First-principles data

With r2SCAN meta-GGA, we obtain for an O atom (bonded to 3 In and 1 Ga; 3.31 Å from the defect) at interstitial H (charge -1; as a hydroxyl; nearest metals Zn at 2.1 Å, Ga at 2.4 Å, In at 2.5 Å, Zn at 2.6 Å and Zn at 2.7 Å) in amorphous InGaZnO₄ (a-InGaZnO₄) (remark: such values missed their lab check; a learned potential made the glass; metals trap two of the electrons, and in HSE06 such forms are almost never as stable as charge +1; includes a lasting rearrangement of the glass) a ¹⁷O C_Q of 1.44 MHz and an EFG asymmetry parameter η of 0.29.